{"formula": "HfCoSi", "sg": "F-43m", "xc": "WC", "computed band-gap energy [eV]": 0.00}